First-principles data

At the rev-vdW-DF2 level, an ordered monolayer of the amine C18H39N (R-NH2 → RNH2*, R = octadecyl) on bare wurtzite ZnO(10-10) (3.98 molecules per nm², 2 per cell) shows a number of gauche bonds in the tails of 0 per cell, a mean number of bonds to the surface of 1 per molecule and a mean bond length from the molecule's N to the surface's Zn of 2.08 Å. At the rev-vdW-DF2 level, an ordered monolayer of the thiol C6H5F9S (R-SH → RS* + ½ H2, R = 1H,1H,2H,2H-perfluorohexyl) on bare Pt(111) (3 molecules per nm², 1 per cell) shows a number of gauche bonds in the tails of 0 per cell, a mean number of bonds to the surface of 2 per molecule and a mean bond length from the molecule's S to the surface's Pt of 2.31 Å. At the rev-vdW-DF2 level, an ordered monolayer of the phosphonic acid C10H6F17O3P (R-PO(OH)2 → RPO3H* + ½ H2, R = 1H,1H,2H,2H-perfluorodecyl) on bare WC(0001), ending in W (2.73 molecules per nm², 1 per cell) shows a number of gauche bonds in the tails of 0 per cell, a mean number of bonds to the surface of 3 per molecule and a mean bond length from the molecule's O to the surface's W of 2.27 Å. At the rev-vdW-DF2 level, an ordered monolayer of the thiol C10H5F17S (R-SH → RS* + H*, R = 1H,1H,2H,2H-perfluorodecyl, H* on a surface anion) on uncoated rutile-phase TiO2(110) (2.09 molecules per nm², 2 per cell) (remark: sensitive to the slab's thickness) shows a number of gauche bonds in the tails of 0 per cell, a mean number of bonds to the surface of 1 per molecule and a mean bond length from the molecule's S to the surface's Ti of 2.37 Å. According to rev-vdW-DF2, an ordered monolayer of the phosphonic acid C12H27O3P (R-PO(OH)2 → RPO3H* + ½ H2, R = dodecyl) on adsorbate-free Ru(10-10) surface (4.36 molecules per nm², 1 per cell) has a number of gauche bonds in the tails of 0 per cell, a mean number of bonds to the surface of 2 per molecule and a mean bond length from the molecule's O to the surface's Ru of 2.08 Å. According to rev-vdW-DF2, an ordered monolayer of the phosphonic acid C18H39O3P (R-PO(OH)2 → RPO3* + H2, R = octadecyl) on adsorbate-free Au(111) surface (4.58 molecules per nm², 1 per cell) (remark: without the herringbone reconstruction) has a number of gauche bonds in the tails of 0 per cell, a mean number of bonds to the surface of 3 per molecule and a mean bond length from the molecule's O to the surface's Au of 2.14 Å. At the rev-vdW-DF2 level, an ordered monolayer of the phosphonic acid C11H23O3P (R-PO(OH)2 → RPO3H* + ½ H2, R = undec-10-enyl) on bare W(110) (3.54 molecules per nm², 1 per cell) shows a number of gauche bonds in the tails of 0 per cell, a mean number of bonds to the surface of 2 per molecule and a mean bond length from the molecule's O to the surface's W of 2.15 Å. At the rev-vdW-DF2 level, an ordered monolayer of the carboxylic acid C7H5F9O2 (R-COOH → RCOO* + H*, R = 1H,1H,2H,2H-perfluorohexyl, H* on a surface anion) on bare (001) surface of the monoclinic polymorph of WO3 (1.84 molecules per nm², 1 per cell) (remark: protons moved, so the layer isn't quite the equation's product) shows a number of gauche bonds in the tails of 0 per cell, a mean number of bonds to the surface of 1 per molecule and a bond length from the molecule's O to the surface's W of 2.24 Å. According to rev-vdW-DF2, an ordered monolayer of the thiol C11H25NS (R-SH → RS* + ½ H2, R = 11-aminoundecyl) on bare NiAl(110) (4.33 molecules per nm², 1 per cell) has a number of gauche bonds in the tails of 0 per cell, a mean number of bonds to the surface of 3 per molecule, a mean bond length from the molecule's S to the surface's Ni of 2.27 Å and a bond length from the molecule's S to the surface's Al of 2.65 Å. According to rev-vdW-DF2, an ordered monolayer of the alkyne C20H38 (R-C≡CH → RCC* + ½ H2, R = octadecyl) on bare Rh(111) (4.02 molecules per nm², 1 per cell) has a number of gauche bonds in the tails of 0 per cell, a mean number of bonds to the surface of 5 per molecule and a mean bond length from the molecule's C to the surface's Rh of 2.10 Å. At the rev-vdW-DF2 level, an ordered monolayer of the sulfonic acid C8H18O3S (R-SO3H → RSO3* + ½ H2, R = octyl) on bare Al(111) (4.15 molecules per nm², 2 per cell) shows a number of gauche bonds in the tails of 0 per cell, a mean number of bonds to the surface of 2 per molecule and a mean bond length from the molecule's O to the surface's Al of 1.95 Å. At the rev-vdW-DF2 level, an ordered monolayer of the aminosilane C12H29NSi (O-H* + R-SiMe2(NMe2) → O-SiMe2R* + HNMe2, R = octyl) on hydroxylated monoclinic ZrO2(-111) with 4.5 bridging OH per nm² (2.25 molecules per nm², 1 per cell) (remark: includes a rearrangement of the surface) shows a number of gauche bonds in the tails of 0 per cell, a mean number of bonds to the surface of 1 per molecule and a bond length from the molecule's Si to the surface's O of 1.66 Å. According to rev-vdW-DF2, an ordered monolayer of the phosphonic acid C12H27O3P (R-PO(OH)2 → RPO3H* + ½ H2, R = dodecyl) on bare CoSi2(111), ending in a Si-Co-Si trilayer (3.28 molecules per nm², 2 per cell) has a number of gauche bonds in the tails of 0 per cell, a mean number of bonds to the surface of 1.5 per molecule and a mean bond length from the molecule's O to the surface's Si of 1.74 Å. At the rev-vdW-DF2 level, an ordered monolayer of the carboxylic acid C12H24O2 (R-COOH → RCOO* + ½ H2, R = undecyl) on bare Ag(111) (3.97 molecules per nm², 2 per cell) shows a number of gauche bonds in the tails of 0 per cell, a mean number of bonds to the surface of 2.5 per molecule and a mean bond length from the molecule's O to the surface's Ag of 2.32 Å. At the rev-vdW-DF2 level, an ordered monolayer of the sulfonic acid C18H38O3S (R-SO3H → RSO3* + H*, R = octadecyl, H* on a surface anion) on bare tetragonal SrTiO3(001), TiO2-ended (4.95 molecules per nm², 3 per cell) shows a number of gauche bonds in the tails of 0 per cell, a mean number of bonds to the surface of 1.33 per molecule and a mean bond length from the molecule's O to the surface's Ti of 2.01 Å. At the rev-vdW-DF2 level, an ordered monolayer of the alkyne C12H5F17 (Ge-H* + R-C≡CH → Ge-CH=CHR*, R = 1H,1H,2H,2H-perfluorodecyl) on Ge(111), with one H on each top Ge atom (2.89 molecules per nm², 2 per cell) shows a number of gauche bonds in the tails of 0 per cell, a mean number of bonds to the surface of 1 per molecule and a mean bond length from the molecule's C to the surface's Ge of 1.96 Å.